Computed values

The band of the Si-H stretch of SiH3 bonded to Si (2 modes per cell) at the reacting site after the step Si2H6(g) → Si2H5* + H* (at two bonded surface atoms (bare Si and bare Ge)) on otherwise H-covered Si(110) (1.3 nm² cell) was studied in GGA-PBEsol (remark: not checked against measurements; the product may have lower forms; rough, from few k-points), where its total in-plane IR intensity per cell (both components added) equals 120 km/mol. An O atom (neighbours Ga at 1.87 Å (which has 4 O), In at 2.14 Å (6 O), In at 2.24 Å (5 O), In at 2.32 Å (4 O); 2.65 Å from the defect) at an O vacancy with one H 2.9 Å away (charge -1; as H on metal; the missing O was bonded to 2 In, 1 Ga and 1 Zn; the metals nearest to the vacant site are Ga at 1.6 Å, In at 1.9 Å, Zn at 2.3 Å, In at 2.3 Å and Zn at 3.0 Å) in amorphous phase of In-Ga-Zn-O with 2:1:1 cation stoichiometry was studied in r²SCAN (remark: not checked against measurements; a learned potential made the glass; it may ionize in a larger cell; metals trap two of the electrons, and in HSE06 such forms are almost never as stable as charge +1; without the cell's charged background, about 0.2 eV higher per unit of positive charge; with the core hole its sign may differ), where its initial-state O 1s core-level binding energy shift relative to the O average in the defect-free film equals -0.10 eV and its initial-state chemical shift of the O 1s XPS binding energy from the same atom's defect-free value equals -0.50 eV. Within HSE, the Pt_Zr defect in monoclinic zirconia in P21/c, no. 14 (net spin moment: 1 μB for charge -3, 0 μB for charge -4, metastable defect configuration for charge -4) (remark: one charge is never the lowest (negative U); it has rearranged away from the named sites; such barriers missed their lab check, and real ones can be far lower) is found to have a classical e⁻ capture barrier (CCD curve crossing, q_initial = -3) of 0.12 eV and a Marcus-theory energy barrier to electron capture, initial charge -3 of 0.10 eV. Within LAK on r²SCAN geometries, a Zn atom (bonded to 4 O; 2.95 Å from the defect) at an O vacancy holding two H (charge 0; as two H on metals; the missing O was bonded to 3 In and 1 Zn; nearest metals Zn at 2.3 Å, In at 2.3 Å, In at 2.4 Å, In at 2.5 Å and In at 3.0 Å) in amorphous phase of In-Ga-Zn-O with 1:3:6 cation stoichiometry (remark: such values missed their lab check; a learned potential made the glass) is found to have a ⁶⁷Zn NMR quadrupolar coupling parameter C_Q of 23.7 MHz. the reaction Ni(tmeda)Cl* → Ni(tmeda)* + Cl* on Ni(111) (tmeda: tetramethylethylenediamine) was studied in RPBE//rev-vdW-DF2, where its activation barrier relative to the adsorbed reactant equals 0.04 eV. An O atom (bonded to 2 In, 1 Ga and 1 Zn; 3.23 Å from the defect) at interstitial H (charge -1; as H on metal; nearest metals In at 1.8 Å, In at 1.9 Å, Zn at 2.8 Å, Ga at 2.9 Å and Zn at 3.2 Å) in amorphous In-Ga-Zn oxide (In:Ga:Zn = 5:1:3) was studied in LAK on r²SCAN geometries (remark: such values missed their lab check; a learned potential made the glass; usually not the lowest form at this charge), where its ¹⁷O quadrupole coupling constant (C_Q) equals 2.23 MHz. Within r²SCAN+rVV10, the band of the N-H stretch of NH bonded to C and two Cu (one mode per cell) at the reacting site after the step aniline → NHPh* + H* (aniline dissociates at a bond to H) on bare Cu(111) (0.9 nm² cell) (remark: not checked against measurements; the product may have lower forms) is found to have an infrared intensity I⊥ (per cell, field perpendicular to the surface plane) of 0.6 km/mol. Within optB88-vdW//rev-vdW-DF2, CH3I adsorbate on Mo5Si3(110), Si-terminated (remark: the same calculation in rev-vdW-DF2 missed its lab check) is found to have an adsorption energy ΔE_ads (exothermic negative) of -0.90 eV and a formation energy referenced to gas-phase CH4, HI and H2 of -0.27 eV.